Computed values

| Crystal | Symmetry | Theory | Remark | Formation energy [eV/atom] |
|---|---|---|---|---|
| Cd3SbBrCl2 | Pm | DFT (r2SCAN) | - | -0.83 |
| K2Na2Mg3ZnP4 | Fmm2, No. 42 | hybrid DFT (HSE06) | - | -0.65 |
| ZrTaSnSe6 | P3m1 | vdW-DF-cx | - | -0.80 |
| CSbO3 | R-3m, No. 166 | MS-B86bl | doubtful: it includes the strain energy of another functional's geometry | -0.98 |
| AlB2-type yttrium diboride | P6/mmm, No. 191 | r2SCAN+rVV10 | - | -0.66 |
| Y2LuF3Br6 | C2/m, No. 12 | rVV10 | - | -2.85 |
| Mg4Zn3CdIn4 | P-43m, No. 215 | DFT (r2SCAN) | - | -0.08 |
| Ba2PdCu | Amm2, No. 38 | TM | doubtful: it includes the strain energy of another functional's geometry | -0.16 |
| Ti2PdIn | P4/mmm, No. 123 | RPA@r2SCAN | doubtful: it includes the strain energy of another functional's geometry | -0.37 |
| Ta2Fe2Ir3Rh | Fmmm | DFT (r2SCAN) | - | -0.50 |
| Zr2NbTiSi4 | Pm, No. 6 | DFT-PBEsol | - | -0.87 |
| Mg2SrBr6 | P-62m, No. 189 | DFT-PBEsol | - | -1.62 |